DFT results

With HSE06 hybrid DFT, we obtain for a Mo atom occupying a Zr lattice site (MoZr) (next to 3 C and 3 N) in trigonal TiZr₂CN₂ [#156] (doped with 12.5% molybdenum) a DOS near E_F (about ±0.4 eV) of 0.235 states/eV per atom.